Q: What does HSE06 give for GaAlCu$_{2}$S$_{4}$ [P222$_{1}$] (2/2 SL)?
A: The mean distance from Al to its 4 nearest neighbours is 2.261 Å.

Q: What does HSE06 give for GaAlTeSSe [Pc] (2/2 SL)?
A: The mean distance from Al to its 4 nearest neighbours is 2.443 Å and the mean distance from Ga to its 4 nearest neighbours is 2.462 Å.